{"compound": "delta-FeSe", "system": "As-for-Se substitution, 25% As", "method": "r2SCAN meta-GGA", "electronic DOS in a window of about ±0.4 eV centered on the Fermi energy [states/eV per atom]": 0.997, "spin polarisation in the vicinity of the Fermi level [%]": -57.04, "net μ_spin per cell [μ_B]": 11.36, "highest spin moment of any atom [μ_B]": 3.014}
{"compound": "Pt3NiSi4", "space_group": "P2_1/m, no. 11", "system": "Cu-for-Si substitution (next to 1 Ni, 5 Pt and 2 Si), 12.5% Cu", "method": "rev-vdW-DF2", "electronic DOS in a window of about ±0.4 eV centered on the Fermi energy [states/eV per atom]": 0.274}
{"compound": "Hf4AlGe", "space_group": "I422, no. 97", "method": "DFT (PBEsol)", "electronic DOS in a window of about ±0.4 eV centered on the Fermi energy [states/eV per atom]": 0.682}
{"compound": "Si2CGe", "space_group": "P3m1, no. 156", "system": "N-for-C substitution (site 1 of 2), 1 in 8", "method": "DFT (PBE)", "electronic DOS in a window of about ±0.4 eV centered on the Fermi energy [states/eV per atom]": 0.196}
{"compound": "ZrTiTaN3", "space_group": "P3m1", "method": "DFT (PBEsol)", "electronic DOS in a window of about ±0.4 eV centered on the Fermi energy [states/eV per atom]": 0.381}
{"compound": "Hf8C3N5", "space_group": "P-1", "system": "neutral C-on-N antisite (site 3 of 3), 32-atom cell", "method": "r2SCAN meta-GGA", "electronic DOS in a window of about ±0.4 eV centered on the Fermi energy [states/eV per atom]": 0.262}
{"compound": "VNbO4", "space_group": "P2_1/c, no. 14", "system": "neutral missing Nb atom, 36-atom cell", "method": "WC", "electronic DOS in a window of about ±0.4 eV centered on the Fermi energy [states/eV per atom]": 0.347, "spin polarisation in the vicinity of the Fermi level [%]": 85.06, "net μ_spin per cell [μ_B]": 7, "highest spin moment of any atom [μ_B]": 1.508}
{"compound": "Zr3TaC4", "space_group": "R-3m, no. 166", "system": "neutral missing Zr atom (site 2 of 2), 32-atom cell", "method": "DFT (PBEsol)", "electronic DOS in a window of about ±0.4 eV centered on the Fermi energy [states/eV per atom]": 0.298}
{"compound": "Zn4ZrP2As2", "space_group": "P4/mmm, no. 123", "system": "Ge-for-As substitution (8-fold site), 25% Ge", "method": "revPBE", "electronic DOS in a window of about ±0.4 eV centered on the Fermi energy [states/eV per atom]": 0.215}
{"compound": "TiTaAlC", "space_group": "P-3m1, no. 164", "system": "neutral missing Ta atom, 32-atom cell", "method": "DFT (PBE)", "electronic DOS in a window of about ±0.4 eV centered on the Fermi energy [states/eV per atom]": 0.377}
{"compound": "Zr5Al2C3", "space_group": "C2/m, no. 12", "system": "B-for-C substitution (site 2 of 2), 1 in 9", "method": "DFT (PBE)", "electronic DOS in a window of about ±0.4 eV centered on the Fermi energy [states/eV per atom]": 0.397}
{"compound": "Ge4Si3C", "space_group": "P3m1", "system": "neutral Si vacancy (site 1 of 3), 32-atom cell", "method": "DFT (PBE)", "electronic DOS in a window of about ±0.4 eV centered on the Fermi energy [states/eV per atom]": 0.151}